Relaxed structures from a DFT study of a vacancy of O at the 180° domain wall on (010) in polar orthorhombic (Pca21) HfO2

They can include metastable forms and reference structures, such as a clean host or a free molecule. Learned potentials proposed many of the starting structures, and made any amorphous part.

The defect with the wall at one place (Hf72O143), relaxed in r2SCAN+rVV10:
215
Lattice="5.0761 5.1789 0 -5.0761 5.1789 0 -0.0003 0.0001 44.8924" pbc="T T T"
Hf 0.07 2.507 1.194
Hf -2.469 5.267 1.194
Hf 2.607 5.267 1.194
Hf 0.07 7.686 1.194
O 1.813 1.874 2.199
O -0.725 5.898 2.198
O 4.351 5.898 2.198
O 1.812 7.053 2.199
O -0.818 3.343 2.794
O -3.356 4.429 2.794
O 1.72 4.429 2.794
O -0.818 8.522 2.794
Hf -2.555 2.742 3.844
Hf 2.521 2.742 3.844
Hf -0.017 5.029 3.843
Hf -0.018 10.208 3.843
O -1.27 1.389 4.806
O -3.808 6.382 4.806
O 1.268 6.382 4.806
O -1.27 6.568 4.806
O 1.269 3.802 5.197
O -1.269 3.968 5.197
O 3.807 3.968 5.197
O 1.268 8.981 5.197
Hf -0.002 2.428 6.161
Hf -2.541 5.342 6.161
Hf 2.535 5.342 6.161
Hf -0.003 7.607 6.161
O 1.832 1.906 7.136
O -0.706 5.863 7.136
O 4.37 5.863 7.136
O 1.832 7.085 7.136
O -0.706 3.274 7.848
O -3.244 4.495 7.848
O 1.832 4.495 7.848
O -0.706 8.453 7.848
Hf -2.539 2.752 8.824
Hf 2.537 2.752 8.824
Hf -0.001 5.017 8.824
Hf -0.002 10.196 8.824
O -1.267 1.378 9.787
O -3.805 6.39 9.787
O 1.271 6.39 9.787
O -1.267 6.557 9.787
O 1.269 3.791 10.178
O -1.269 3.977 10.178
O 3.808 3.977 10.178
O 1.269 8.969 10.178
Hf -0.015 2.437 11.142
Hf -2.553 5.329 11.142
Hf 2.523 5.329 11.142
Hf -0.015 7.616 11.142
O 1.723 1.837 12.189
O -0.815 5.929 12.19
O 4.261 5.929 12.19
O 1.723 7.016 12.19
O -0.724 3.306 12.785
O -3.261 4.46 12.785
O 1.815 4.46 12.785
O -0.724 8.485 12.785
Hf -2.465 2.672 13.792
Hf 2.611 2.672 13.792
Hf 0.072 5.092 13.792
Hf 0.072 10.271 13.792
O -1.268 1.427 14.991
O 1.268 3.651 14.992
O -1.269 4.111 14.993
O 3.807 4.111 14.993
O -3.806 6.335 14.993
O 1.27 6.335 14.993
O -1.268 6.606 14.991
O 1.268 8.83 14.992
Hf -0.072 2.671 16.195
Hf -2.611 5.089 16.195
Hf 2.465 5.089 16.195
Hf -0.072 7.85 16.195
O -1.816 3.301 17.199
O -4.354 4.457 17.199
O 0.722 4.457 17.199
O -1.817 8.48 17.198
O 0.817 1.833 17.795
O -1.721 5.925 17.796
O 3.355 5.925 17.796
O 0.817 7.011 17.795
Hf 0.018 0.147 18.845
Hf 0.018 5.325 18.845
Hf -2.52 7.611 18.845
Hf 2.556 7.61 18.845
O 1.27 3.787 19.805
O -1.267 3.97 19.805
O 3.809 3.97 19.804
O 1.271 8.965 19.804
O -1.268 1.37 20.199
O -3.806 6.387 20.199
O 1.27 6.386 20.198
O -1.268 6.548 20.199
Hf 0.003 2.748 21.162
Hf -2.536 5.008 21.161
Hf 2.541 5.008 21.161
Hf 0.003 7.926 21.161
O -1.841 3.26 22.13
O -4.381 4.497 22.126
O 0.698 4.495 22.129
O -1.841 8.438 22.127
O 0.705 1.905 22.856
O -1.834 5.85 22.854
O 3.245 5.85 22.854
O 0.708 7.081 22.853
Hf 0.016 0.163 23.826
Hf 0.015 5.342 23.827
Hf -2.524 7.596 23.827
Hf 2.553 7.59 23.827
O 1.279 3.811 24.77
O -1.253 3.941 24.767
O 3.821 3.948 24.759
O 1.283 8.988 24.756
O -1.255 1.355 25.192
O -3.795 6.404 25.196
O 1.28 6.399 25.194
O -1.257 6.534 25.18
Hf 0.015 2.749 26.131
Hf -2.524 4.998 26.122
Hf 2.556 5.002 26.134
Hf 0.008 7.935 26.128
O -1.841 3.256 27.094
O -4.378 4.503 27.078
O 0.701 4.492 27.109
O -1.857 8.424 27.075
O -1.823 5.851 27.81
O 3.214 5.851 27.836
O 0.687 7.098 27.837
O 0.68 1.908 27.859
Hf 0.044 0.156 28.804
Hf 0.002 5.346 28.784
Hf -2.55 7.58 28.789
Hf 2.56 7.585 28.792
O 3.807 3.944 29.722
O -1.273 3.963 29.721
O 1.275 9 29.723
O 1.27 3.772 29.755
O -1.207 1.351 30.157
O 1.273 6.399 30.156
O -1.322 6.546 30.171
Hf -0.016 2.784 31.099
Hf -2.564 5.043 31.063
Hf 2.554 5 31.087
Hf -0.004 7.948 31.082
O -1.89 3.27 32.032
O -4.423 4.545 32.013
O 0.693 4.521 32.061
O -1.838 8.457 32.065
O 0.713 1.907 32.752
O -1.86 5.854 32.787
O 3.218 5.867 32.785
O 0.669 7.118 32.792
Hf -0.007 0.177 33.746
Hf -0.006 5.36 33.75
Hf 2.53 7.61 33.747
Hf -2.534 7.6 33.752
O 1.264 3.819 34.687
O -1.274 3.959 34.685
O 3.803 3.962 34.692
O 1.261 9.009 34.679
O -1.271 1.373 35.107
O -3.815 6.413 35.107
O 1.265 6.415 35.113
O -1.274 6.551 35.12
Hf -0.002 2.766 36.051
Hf -2.541 5.019 36.05
Hf 2.535 5.018 36.05
Hf -0.001 7.947 36.053
O -1.85 3.276 37.02
O -4.384 4.508 37.021
O 0.69 4.509 37.022
O -1.847 8.456 37.025
O 0.685 1.919 37.748
O -1.856 5.862 37.749
O 3.223 5.865 37.746
O 0.683 7.099 37.749
Hf -0.01 0.172 38.717
Hf -0.01 5.35 38.717
Hf -2.547 7.611 38.717
Hf 2.528 7.611 38.716
O 1.258 3.81 39.677
O -1.28 3.971 39.676
O 3.796 3.972 39.678
O 1.258 8.989 39.677
O -1.279 1.393 40.071
O -3.817 6.388 40.072
O 1.26 6.389 40.071
O -1.278 6.572 40.072
Hf 0.007 2.747 41.033
Hf -2.531 5.033 41.033
Hf 2.545 5.033 41.033
Hf 0.007 7.927 41.033
O -1.733 3.345 42.079
O -4.271 4.435 42.079
O 0.805 4.435 42.079
O -1.733 8.524 42.079
O 0.715 1.88 42.678
O -1.823 5.9 42.678
O 3.254 5.901 42.677
O 0.715 7.058 42.678
Hf -0.079 0.091 43.683
Hf -0.079 5.27 43.684
Hf -2.616 7.687 43.684
Hf 2.46 7.687 43.684
O -1.273 1.529 44.885
O 1.264 3.753 44.884
O -1.274 4.023 44.882
O 3.802 4.023 44.883
O -3.811 6.247 44.883
O 1.266 6.247 44.883
O -1.273 6.708 44.885
O 1.264 8.932 44.884

The defect with the wall at one place (Hf72O143), relaxed in r2SCAN+rVV10:
215
Lattice="5.0761 5.1789 0 -5.0761 5.1789 0 -0.0003 0.0001 44.8924" pbc="T T T"
O -1.312 1.528 0.007
O 1.227 3.752 0.008
O -1.311 4.022 0.01
O 3.765 4.022 0.01
O -3.85 6.246 0.008
O 1.226 6.246 0.009
O -1.312 6.706 0.007
O 1.227 8.93 0.008
Hf 0.031 2.507 1.209
Hf -2.506 5.269 1.209
Hf 2.57 5.269 1.209
Hf 0.031 7.686 1.209
O 1.776 1.879 2.214
O -0.763 5.9 2.215
O 4.314 5.899 2.214
O 1.776 7.057 2.214
O -0.853 3.345 2.813
O -3.392 4.434 2.813
O 1.685 4.434 2.813
O -0.853 8.523 2.813
Hf -2.594 2.747 3.859
Hf 2.483 2.747 3.859
Hf -0.055 5.032 3.859
Hf -0.055 10.211 3.86
O -1.308 1.392 4.82
O -3.846 6.388 4.82
O 1.23 6.388 4.821
O -1.308 6.571 4.822
O 1.232 3.809 5.215
O -1.307 3.971 5.215
O 3.77 3.97 5.216
O 1.232 8.988 5.215
Hf -0.039 2.431 6.175
Hf -2.577 5.35 6.175
Hf 2.499 5.349 6.175
Hf -0.039 7.61 6.176
O 1.805 1.918 7.145
O -0.734 5.864 7.146
O 4.346 5.861 7.143
O 1.807 7.098 7.143
O -0.74 3.276 7.867
O -3.279 4.508 7.871
O 1.8 4.508 7.87
O -0.737 8.454 7.872
Hf -2.586 2.768 8.84
Hf 2.492 2.765 8.841
Hf -0.046 5.017 8.842
Hf -0.046 10.197 8.842
O -1.312 1.37 9.772
O -3.848 6.412 9.785
O 1.224 6.415 9.779
O -1.316 6.55 9.784
O 1.225 3.819 10.205
O -1.314 3.96 10.2
O 3.763 3.958 10.208
O 1.228 9.009 10.213
Hf -0.053 2.421 11.14
Hf -2.58 5.355 11.146
Hf 2.495 5.359 11.142
Hf -0.041 7.609 11.145
O 1.776 1.906 12.14
O -0.729 5.866 12.107
O 4.35 5.853 12.105
O 1.822 7.118 12.1
O -0.747 3.277 12.827
O 1.798 4.521 12.83
O -3.239 4.544 12.88
O -0.695 8.447 12.86
Hf -2.583 2.768 13.81
Hf 2.506 2.783 13.793
Hf -0.064 4.999 13.806
Hf -0.022 10.221 13.829
O -1.265 1.366 14.721
O 1.217 6.398 14.736
O -1.378 6.529 14.735
O 1.22 3.772 15.137
O -1.317 3.943 15.169
O 3.763 3.962 15.17
O 1.215 8.999 15.169
Hf -0.036 2.4 16.102
Hf -2.631 5.333 16.088
Hf 2.488 5.345 16.107
Hf -0.071 7.584 16.1
O 1.812 1.907 17.031
O -0.724 5.849 17.056
O 4.314 5.85 17.08
O 1.803 7.098 17.055
O -0.729 3.244 17.817
O -3.284 4.502 17.813
O 1.79 4.491 17.784
O -0.745 8.434 17.798
Hf 2.476 2.748 18.76
Hf -2.595 2.754 18.764
Hf -0.066 5.001 18.758
Hf -0.062 10.176 18.77
O -3.867 6.403 19.695
O 1.21 6.398 19.698
O -1.331 6.533 19.699
O 3.746 6.533 19.711
O 1.211 3.809 20.122
O -1.331 3.947 20.132
O 3.743 3.94 20.124
O 1.207 8.987 20.135
Hf -0.062 2.416 21.065
Hf -2.602 5.341 21.065
Hf 2.475 5.341 21.065
Hf -0.063 7.588 21.065
O 1.784 1.904 22.035
O -0.756 5.849 22.038
O 4.324 5.849 22.037
O 1.782 7.08 22.038
O -0.745 3.258 22.765
O -3.281 4.495 22.765
O 1.791 4.494 22.763
O -0.746 8.438 22.762
Hf -2.59 2.746 23.731
Hf 2.487 2.747 23.73
Hf -0.051 5.007 23.731
Hf -0.051 10.186 23.73
O -1.319 1.369 24.693
O -3.857 6.386 24.692
O 1.219 6.386 24.693
O -1.319 6.548 24.692
O 1.219 3.786 25.087
O -1.319 3.969 25.087
O 3.757 3.969 25.086
O 1.219 8.964 25.087
Hf -0.066 2.431 26.047
Hf -2.604 5.325 26.047
Hf 2.472 5.324 26.047
Hf -0.066 7.609 26.047
O 1.673 1.832 27.096
O -0.866 5.924 27.096
O 4.211 5.924 27.096
O 1.673 7.011 27.096
O -0.77 3.3 27.693
O -3.308 4.456 27.693
O 1.767 4.456 27.693
O -0.77 8.479 27.693
Hf -2.514 2.67 28.697
Hf 2.562 2.67 28.697
Hf 0.025 5.088 28.697
Hf 0.025 10.267 28.697
O -1.318 1.426 29.9
O 1.221 3.649 29.9
O -1.317 4.11 29.899
O 3.759 4.11 29.899
O -3.857 6.334 29.899
O 1.22 6.334 29.899
O -1.318 6.605 29.9
O 1.221 8.828 29.9
Hf -0.122 2.671 31.1
Hf -2.659 5.09 31.1
Hf 2.417 5.09 31.1
Hf -0.122 7.85 31.1
O -1.863 3.304 32.107
O 3.213 3.304 32.107
O 0.675 4.458 32.107
O 0.675 9.637 32.106
O 0.767 1.835 32.702
O -1.771 5.928 32.702
O 3.305 5.928 32.702
O 0.767 7.014 32.702
Hf -0.033 0.149 33.75
Hf -0.033 5.328 33.75
Hf -2.571 7.614 33.751
Hf 2.505 7.614 33.751
O 1.221 3.789 34.714
O -1.318 3.975 34.714
O 3.758 3.975 34.714
O 1.221 8.968 34.714
O -1.319 1.376 35.105
O -3.857 6.388 35.105
O 1.219 6.388 35.105
O -1.319 6.555 35.105
Hf -0.047 2.75 36.068
Hf -2.584 5.015 36.068
Hf 2.492 5.015 36.068
Hf -0.046 7.929 36.068
O -1.88 3.272 37.044
O 3.197 3.272 37.044
O 0.658 4.493 37.044
O 0.658 9.672 37.044
O 0.659 1.904 37.756
O -1.88 5.862 37.756
O 3.196 5.862 37.756
O 0.659 7.083 37.756
Hf -0.045 0.162 38.731
Hf -0.045 5.34 38.731
Hf -2.583 7.605 38.731
Hf 2.493 7.605 38.731
O 1.222 3.8 39.695
O -1.317 3.967 39.695
O 3.759 3.967 39.695
O 1.221 8.979 39.695
O -1.316 1.388 40.086
O -3.854 6.38 40.086
O 1.222 6.38 40.086
O -1.316 6.567 40.086
Hf -0.03 2.741 41.048
Hf -2.568 5.028 41.049
Hf 2.508 5.028 41.049
Hf -0.03 7.92 41.048
O -1.767 3.342 42.098
O -4.305 4.427 42.098
O 0.771 4.427 42.098
O -1.766 8.521 42.098
O 0.679 1.872 42.693
O -1.859 5.897 42.693
O 3.217 5.897 42.693
O 0.679 7.051 42.693
Hf 2.421 2.506 43.698
Hf -0.116 5.266 43.699
Hf 4.96 5.266 43.699
Hf 2.421 7.685 43.698

The defect with the wall at one place (Hf72O143), relaxed in r2SCAN+rVV10:
215
Lattice="5.0761 5.1789 0 -5.0761 5.1789 0 -0.0003 0.0001 44.8924" pbc="T T T"
O -1.27 1.525 -0.004
O -1.269 6.703 -0.004
Hf 0.073 2.503 1.198
Hf -2.465 5.263 1.197
Hf 2.611 5.263 1.197
Hf 0.074 7.682 1.198
O 1.815 1.87 2.203
O -0.723 5.895 2.203
O 4.354 5.895 2.203
O 1.815 7.049 2.203
O -0.815 3.34 2.798
O -3.353 4.425 2.798
O 1.723 4.425 2.798
O -0.815 8.519 2.798
Hf -2.552 2.739 3.847
Hf 2.525 2.739 3.847
Hf -0.014 5.026 3.847
Hf -0.014 10.205 3.847
O -1.266 1.386 4.81
O -3.804 6.378 4.81
O 1.273 6.378 4.81
O -1.266 6.565 4.81
O 1.273 3.799 5.201
O -1.265 3.965 5.201
O 3.811 3.965 5.201
O 1.273 8.978 5.201
Hf 0.002 2.425 6.165
Hf -2.536 5.339 6.165
Hf 2.54 5.339 6.165
Hf 0.002 7.604 6.165
O 1.836 1.903 7.14
O -0.701 5.86 7.139
O 4.374 5.86 7.14
O 1.837 7.082 7.139
O -0.701 3.271 7.852
O -3.239 4.492 7.853
O 1.836 4.492 7.852
O -0.701 8.45 7.852
Hf -2.535 2.748 8.828
Hf 2.541 2.749 8.828
Hf 0.003 5.014 8.827
Hf 0.004 10.193 8.828
O -1.262 1.375 9.792
O -3.8 6.387 9.793
O 1.276 6.387 9.79
O -1.263 6.554 9.788
O 1.274 3.788 10.183
O -1.264 3.973 10.181
O 3.812 3.975 10.18
O 1.275 8.967 10.183
Hf -0.011 2.435 11.146
Hf -2.547 5.327 11.146
Hf 2.528 5.327 11.146
Hf -0.011 7.612 11.143
O 1.725 1.832 12.198
O -0.806 5.924 12.187
O 4.264 5.929 12.196
O 1.726 7.013 12.194
O -0.719 3.304 12.79
O -3.251 4.459 12.792
O 1.82 4.46 12.79
O -0.72 8.486 12.784
Hf -2.459 2.665 13.795
Hf 2.616 2.675 13.794
Hf 0.076 5.091 13.798
Hf 0.082 10.267 13.794
O -1.263 1.422 14.998
O 1.269 3.649 14.997
O -1.26 4.101 15.002
O 3.816 4.109 14.992
O -3.805 6.334 15.012
O 1.274 6.327 15.006
O -1.26 6.598 14.973
O 1.273 8.82 14.99
Hf -0.066 2.661 16.196
Hf -2.607 5.077 16.194
Hf 2.478 5.082 16.204
Hf -0.074 7.842 16.198
O -1.811 3.298 17.205
O 0.736 4.442 17.221
O -4.352 4.457 17.19
O -1.834 8.458 17.177
O 0.789 1.832 17.835
O -1.695 5.932 17.77
O 3.343 5.921 17.806
O 0.814 7.016 17.806
Hf 0.008 5.321 18.834
Hf -2.547 7.597 18.839
Hf 2.568 7.598 18.843
Hf 0.054 0.136 18.861
O 1.259 3.735 19.835
O -1.284 3.986 19.797
O 3.795 3.964 19.795
O 1.264 8.967 19.799
O -1.215 1.361 20.199
O 1.263 6.377 20.197
O -1.333 6.555 20.214
Hf -2.574 5.049 21.125
Hf -0.015 7.937 21.148
Hf -0.035 2.777 21.175
Hf 2.543 5 21.154
O -1.894 3.271 22.104
O -4.425 4.539 22.08
O 0.692 4.516 22.132
O -1.838 8.458 22.136
O 0.72 1.899 22.813
O -1.852 5.858 22.844
O 3.226 5.871 22.841
O 0.676 7.11 22.85
Hf -0.008 0.172 23.81
Hf -0.007 5.358 23.816
Hf -2.535 7.598 23.817
Hf 2.528 7.607 23.813
O -1.276 3.957 24.75
O 1.259 9.005 24.744
O 1.262 3.816 24.752
O 3.801 3.959 24.756
O -1.273 1.368 25.172
O -3.817 6.41 25.171
O 1.263 6.413 25.179
O -1.277 6.547 25.185
Hf -0.005 2.764 26.115
Hf -2.544 5.014 26.115
Hf 2.532 5.013 26.115
Hf -0.004 7.946 26.117
O -1.862 3.267 27.077
O -4.396 4.511 27.08
O 0.678 4.511 27.08
O -1.858 8.447 27.082
O 0.681 1.921 27.817
O -1.859 5.855 27.819
O 3.22 5.857 27.815
O 0.679 7.101 27.819
Hf -0.003 0.175 28.784
Hf -0.003 5.354 28.783
Hf -2.54 7.602 28.784
Hf 2.536 7.602 28.782
O 1.265 3.821 29.72
O -1.273 3.955 29.719
O 3.804 3.956 29.72
O 1.265 9 29.719
O -1.272 1.366 30.146
O -3.811 6.41 30.147
O 1.266 6.41 30.147
O -1.272 6.544 30.148
Hf -0.001 2.764 31.085
Hf -2.539 5.012 31.085
Hf 2.537 5.012 31.085
Hf -0.001 7.943 31.085
O -1.855 3.266 32.049
O -4.393 4.509 32.05
O 0.683 4.509 32.049
O -1.855 8.445 32.05
O 0.683 1.92 32.787
O -1.855 5.855 32.787
O 3.222 5.855 32.786
O 0.683 7.099 32.787
Hf 0 0.173 33.753
Hf 0 5.352 33.753
Hf -2.538 7.601 33.752
Hf 2.538 7.601 33.752
O 1.268 3.819 34.691
O -1.27 3.955 34.691
O 3.806 3.955 34.691
O 1.268 8.998 34.691
O -1.27 1.367 35.116
O -3.808 6.407 35.116
O 1.268 6.407 35.115
O -1.27 6.545 35.116
Hf 0.002 2.761 36.055
Hf -2.536 5.012 36.055
Hf 2.54 5.013 36.055
Hf 0.002 7.94 36.055
O -1.843 3.271 37.026
O -4.381 4.503 37.026
O 0.695 4.503 37.026
O -1.843 8.449 37.026
O 0.688 1.914 37.752
O -1.85 5.858 37.752
O 3.227 5.858 37.752
O 0.688 7.093 37.752
Hf -0.005 0.166 38.721
Hf -0.005 5.345 38.721
Hf -2.543 7.606 38.721
Hf 2.533 7.606 38.721
O 1.263 3.805 39.681
O -1.275 3.966 39.681
O 3.801 3.967 39.681
O 1.263 8.984 39.681
O -1.274 1.388 40.076
O -3.812 6.384 40.075
O 1.264 6.384 40.075
O -1.274 6.567 40.076
Hf 0.011 2.743 41.037
Hf -2.527 5.028 41.037
Hf 2.549 5.028 41.036
Hf 0.011 7.922 41.037
O -1.729 3.341 42.083
O -4.267 4.43 42.083
O 0.81 4.43 42.083
O -1.729 8.52 42.083
O 0.718 1.875 42.682
O -1.819 5.895 42.682
O 3.257 5.896 42.682
O 0.718 7.054 42.682
Hf -0.075 0.086 43.687
Hf -0.075 5.265 43.687
Hf -2.613 7.683 43.687
Hf 2.463 7.683 43.687
O 1.267 3.749 44.888
O -1.271 4.019 44.887
O 3.805 4.019 44.887
O -3.808 6.243 44.888
O 1.268 6.243 44.888
O 1.267 8.928 44.888

The defect with the wall at one place (Hf72O143), relaxed in r2SCAN+rVV10:
215
Lattice="5.0761 5.1789 0 -5.0761 5.1789 0 -0.0003 0.0001 44.8924" pbc="T T T"
Hf 0.073 2.503 1.195
Hf -2.465 5.264 1.195
Hf 2.611 5.264 1.195
Hf 0.073 7.682 1.195
O 1.818 1.874 2.199
O -0.72 5.894 2.199
O 4.356 5.894 2.199
O 1.818 7.052 2.199
O -0.812 3.339 2.798
O -3.35 4.428 2.798
O 1.726 4.428 2.798
O -0.812 8.518 2.798
Hf -2.552 2.741 3.845
Hf 2.524 2.741 3.845
Hf -0.014 5.026 3.845
Hf -0.014 10.205 3.845
O -1.266 1.386 4.805
O -3.804 6.382 4.805
O 1.272 6.382 4.805
O -1.266 6.565 4.805
O 1.273 3.803 5.2
O -1.265 3.964 5.2
O 3.811 3.964 5.2
O 1.273 8.982 5.2
Hf 0.003 2.425 6.16
Hf -2.535 5.343 6.16
Hf 2.541 5.343 6.16
Hf 0.003 7.604 6.16
O 1.847 1.912 7.128
O -0.691 5.856 7.128
O 4.386 5.856 7.128
O 1.847 7.09 7.128
O -0.697 3.268 7.853
O -3.235 4.499 7.853
O 1.841 4.5 7.853
O -0.697 8.447 7.853
Hf -2.542 2.757 8.825
Hf 2.534 2.757 8.824
Hf -0.004 5.01 8.824
Hf -0.004 10.189 8.825
O -1.27 1.364 9.764
O -3.808 6.403 9.764
O 1.268 6.403 9.765
O -1.27 6.543 9.765
O 1.268 3.814 10.187
O -1.27 3.954 10.187
O 3.806 3.953 10.187
O 1.268 8.992 10.187
Hf -0.003 2.421 11.128
Hf -2.541 5.348 11.127
Hf 2.535 5.346 11.128
Hf -0.003 7.599 11.127
O 1.845 1.912 12.098
O -0.697 5.858 12.102
O 4.384 5.855 12.095
O 1.842 7.088 12.1
O -0.688 3.267 12.823
O -3.228 4.501 12.822
O 1.853 4.501 12.826
O -0.687 8.443 12.826
Hf -2.533 2.757 13.79
Hf 2.546 2.751 13.794
Hf 0.009 5.016 13.794
Hf 0.005 10.191 13.79
O -1.264 1.371 14.74
O -3.799 6.392 14.745
O 1.278 6.394 14.757
O -1.257 6.555 14.766
O 1.277 3.793 15.148
O -1.263 3.979 15.144
O 1.276 8.974 15.148
O 3.816 3.971 15.151
Hf -0.014 2.429 16.097
Hf -2.551 5.332 16.11
Hf 2.537 5.333 16.106
Hf -0.003 7.622 16.113
O 1.713 1.839 17.149
O 4.279 5.924 17.136
O -0.827 5.953 17.192
O 1.739 7.017 17.154
O -0.727 3.321 17.729
O -3.248 4.472 17.754
O 1.822 4.459 17.755
O -0.681 8.485 17.771
Hf -2.465 2.701 18.748
Hf 0.091 5.06 18.74
Hf -2.436 7.846 18.732
Hf -4.998 5.131 18.785
O -1.185 1.442 19.878
O 1.265 3.559 19.957
O -1.266 4.126 19.953
O 3.796 4.126 19.962
O 1.265 6.328 19.958
O -1.361 6.621 20.036
O 1.265 8.852 19.957
Hf -2.625 5.131 21.13
Hf -0.109 2.667 21.181
Hf 2.439 5.059 21.174
Hf -0.081 7.879 21.166
O -1.866 3.305 22.142
O -4.375 4.471 22.16
O 0.708 4.458 22.159
O -1.819 8.499 22.185
O 3.358 5.952 22.722
O 0.818 1.838 22.764
O -1.748 5.923 22.779
O 0.792 7.017 22.761
Hf 0.006 0.153 23.805
Hf -0.006 5.333 23.809
Hf -2.531 7.607 23.817
Hf 2.534 7.621 23.801
O 1.254 3.793 24.766
O -1.284 3.971 24.763
O 3.794 3.979 24.77
O 1.255 8.973 24.766
O -1.287 1.376 25.148
O -3.822 6.392 25.169
O 1.254 6.394 25.158
O -1.28 6.55 25.175
Hf -0.015 2.751 26.12
Hf -2.55 5.012 26.124
Hf 2.523 5.015 26.12
Hf -0.012 7.935 26.124
O -1.858 3.264 27.088
O -4.393 4.501 27.092
O 0.678 4.501 27.088
O -1.858 8.445 27.09
O 0.687 1.912 27.817
O -1.852 5.855 27.819
O 3.229 5.858 27.812
O 0.69 7.088 27.815
Hf -0.002 0.17 28.788
Hf -0.003 5.347 28.787
Hf -2.541 7.599 28.787
Hf 2.536 7.598 28.787
O 1.264 3.815 29.725
O -1.274 3.951 29.725
O 3.802 3.953 29.725
O 1.265 8.993 29.725
O -1.274 1.362 30.15
O 1.265 6.405 30.149
O -3.812 6.405 30.151
O -1.273 6.541 30.151
Hf -0.003 2.759 31.089
Hf -2.541 5.008 31.088
Hf 2.535 5.008 31.089
Hf -0.003 7.938 31.088
O -1.856 3.262 32.053
O -4.394 4.505 32.054
O 0.682 4.505 32.053
O -1.856 8.441 32.053
O 0.682 1.916 32.791
O -1.856 5.851 32.79
O 3.221 5.851 32.79
O 0.683 7.095 32.79
Hf -0.001 0.17 33.755
Hf -0.001 5.349 33.755
Hf -2.539 7.597 33.755
Hf 2.537 7.597 33.755
O 1.267 3.816 34.693
O -1.271 3.951 34.693
O 3.805 3.951 34.693
O 1.267 8.994 34.693
O -1.271 1.363 35.119
O -3.809 6.404 35.119
O 1.267 6.404 35.119
O -1.271 6.542 35.119
Hf 0.001 2.758 36.057
Hf -2.537 5.009 36.057
Hf 2.539 5.009 36.057
Hf 0.001 7.937 36.057
O -1.844 3.268 37.028
O -4.382 4.5 37.028
O 0.694 4.5 37.028
O -1.844 8.446 37.028
O 0.687 1.912 37.754
O -1.851 5.855 37.754
O 3.225 5.855 37.754
O 0.687 7.091 37.754
Hf -0.006 0.164 38.722
Hf -0.006 5.343 38.722
Hf -2.544 7.603 38.722
Hf 2.532 7.603 38.722
O 1.262 3.803 39.682
O -1.276 3.964 39.682
O 3.8 3.964 39.682
O 1.262 8.982 39.682
O -1.275 1.386 40.077
O -3.813 6.382 40.077
O 1.263 6.382 40.077
O -1.275 6.565 40.077
Hf 0.011 2.741 41.037
Hf -2.527 5.026 41.037
Hf 2.549 5.026 41.037
Hf 0.011 7.92 41.037
O -1.728 3.34 42.084
O -4.266 4.428 42.084
O 0.81 4.428 42.084
O -1.728 8.518 42.084
O 0.718 1.873 42.682
O -1.821 5.894 42.682
O 3.256 5.894 42.682
O 0.718 7.052 42.682
Hf -0.076 0.085 43.686
Hf -0.076 5.264 43.686
Hf -2.614 7.682 43.686
Hf 2.462 7.682 43.686
O -1.271 1.524 44.887
O 1.268 3.749 44.887
O -1.27 4.018 44.887
O 3.806 4.018 44.887
O -3.809 6.243 44.887
O 1.267 6.243 44.887
O -1.271 6.703 44.887
O 1.268 8.928 44.887
